Calculated properties

According to DFT-r2SCAN, cesium thallium scandium chloride (Cs2TlScCl6) in Fm-3m has an average volume per atom of 33.8 Å3/atom.